{"formula": "Bi4Pd3Zr3", "sg": "I-43d, no. 220", "xc": "r2SCAN + SOC", "SOC-induced valence-band spin splitting [meV]": 4, "spin splitting of the conduction band [meV]": 6}
{"formula": "La2O7SbY", "sg": "Imma, no. 74", "xc": "r2SCAN + SOC", "SOC-induced valence-band spin splitting [meV]": 0.00, "valence-band spin-splitting coefficient α [eV Å]": 0.00, "spin splitting of the conduction band [meV]": 0.00, "conduction-band spin-splitting coefficient α [eV Å]": 0.00}
{"formula": "C12H13NO6", "sg": "P-1, no. 2", "xc": "r2SCAN + SOC", "SOC-induced valence-band spin splitting [meV]": 0.00, "valence-band spin-splitting coefficient α [eV Å]": 0.00, "spin splitting of the conduction band [meV]": 0.00, "conduction-band spin-splitting coefficient α [eV Å]": 0.00}
{"formula": "RbTlMoS4", "sg": "Cmcm", "xc": "r2SCAN + SOC", "SOC-induced valence-band spin splitting [meV]": 0.00, "valence-band spin-splitting coefficient α [eV Å]": 0.00, "spin splitting of the conduction band [meV]": 0.00, "conduction-band spin-splitting coefficient α [eV Å]": 0.00}
{"formula": "RbLuBeF6", "sg": "P21/m", "xc": "r2SCAN + SOC", "SOC-induced valence-band spin splitting [meV]": 0.00, "valence-band spin-splitting coefficient α [eV Å]": 0.00, "spin splitting of the conduction band [meV]": 0.00, "conduction-band spin-splitting coefficient α [eV Å]": 0.00}
{"formula": "chalcopyrite magnesium silicon nitride", "sg": "I-42d, no. 122", "xc": "r2SCAN + SOC", "SOC-induced valence-band spin splitting [meV]": 0.00, "spin splitting of the conduction band [meV]": 0.00}
{"formula": "AsGeKSe3", "sg": "P21/m, no. 11", "xc": "r2SCAN + SOC", "SOC-induced valence-band spin splitting [meV]": 0.00, "valence-band spin-splitting coefficient α [eV Å]": 0.00, "spin splitting of the conduction band [meV]": 0.00, "conduction-band spin-splitting coefficient α [eV Å]": 0.00}
{"formula": "ZnAs2 (zinc diarsenide)", "sg": "P43212, no. 96", "xc": "r2SCAN + SOC", "SOC-induced valence-band spin splitting [meV]": 17, "spin splitting of the conduction band [meV]": 1}